DFT results

rev-vdW-DF2 with HSE06 band edges run on rhombohedral Sb2Te3, Hf dopant on a Sb site (Hf(Sb)), chemical potentials referenced to the elemental phases (remark: an unsure finite-size correction; not checked against measurements) finished: formation energy with Fermi level in mid gap = -1.52 eV, most stable charge with Fermi level in mid gap = 1 e
HSE06 run on ordered Hf0.5Zr0.5O2 in P2_1, C at an interstitial site (C(i)), ordered alloy, chemical potentials referenced to the elemental phases (remark: a lower state may be missing; not checked against measurements) finished: formation energy with Fermi level in mid gap = 5.12 eV, most stable charge with Fermi level in mid gap = 2 e, formation energy with Fermi level at valence band top (charge +4) = -6.13 eV, formation energy with Fermi level at valence band top (charge +2) = -0.63 eV, formation energy with Fermi level at valence band top (charge +1) = 2.73 eV, formation energy with Fermi level at valence band top (charge 0) = 6.16 eV